| crystal | symmetry | functional | remark | formation energy [eV atom⁻¹] |
|---|---|---|---|---|
| tetragonal HfPd₂ | I4/mmm | WC | - | -0.83 |
| Ti4Se5 | I4/m | TM | - | -1.13 |
| B2 CoFe | Pm3̄m | RPA@PBEsol | doubtful: it includes the strain energy of another functional's geometry | -0.14 |
| CoSn4 | Ccce | AM05 | - | -0.12 |
| CuAlSeTe | Cc | r2SCAN+SOC | - | -0.57 |
| orthorhombic N₂TaW | Cmc2₁ | HSE06 | - | -0.66 |
| orthorhombic CdLi₂Se₂SiTe₂ | Fmm2 | PBEsol | - | -0.63 |
| VFe2Ni9 | Immm | PBEsol | - | -0.12 |